Computed values

HSE run on monoclinic HfO2 (space group P21/c), Te on O's site, charge +1, spin 1/2, on the O site with 3 Hf at a mean 2.08 Å, about C1 symmetry, nucleus: Hf with 6 O at 2.02 to 2.29 Å and 1 Te at 2.68 Å, 2.68 Å from the atom with the most spin (remark: this charge is never the stable one; the isotropic part lacks core polarization) finished: smallest-magnitude principal value of the ¹⁷⁷Hf hyperfine tensor = 82.5 MHz, principal component of A(¹⁷⁷Hf) with the second-largest magnitude = 84.3 MHz, ¹⁷⁷Hf HFC principal value Aii (greatest in magnitude) = 119 MHz